bare Cu(111), surface Cu atom (bonded to 9 Cu, and to W of the adsorbate; 0.2 Å below the adsorbate-free surface's top heavy atom) beside intact adsorbed WCl5, coverage 1.14 per nm² / PBEsol ΔSCF on r²SCAN+rVV10 geometries (remark: its lab check passed, but had no case like this; may be in another magnetic state) / Cu 2p3/2 core-level binding energy relative to EF (calibrated against one experimental peak) 932.73 eV / copper 2p3/2 core-electron binding energy shift (ΔCEBE) from the same level in the substrate -0.08 eV